{"compound": "monoclinic Ni2FeSe4", "space_group": "C2/m", "method": "WC", "remark": "doubtful: it includes the strain energy of another functional's geometry", "heat of formation [eV atom⁻¹]": -0.21}
{"compound": "rhombohedral Zr3N2", "space_group": "R-3m", "system": "at a pressure of 4.5 GPa", "method": "HSE06 hybrid DFT", "min. optical phonon freq. at Γ (imag. as negative) [cm^-1]": 103.3}
{"compound": "tetragonal Al2Pt2Ba", "space_group": "I4/mmm", "method": "HSE06 hybrid DFT", "heat of formation [eV atom⁻¹]": -1.01}
{"compound": "half-Heusler PdZrGe", "space_group": "F-43m", "method": "HSE06 hybrid DFT", "computed minimum direct energy gap [eV]": 1.738}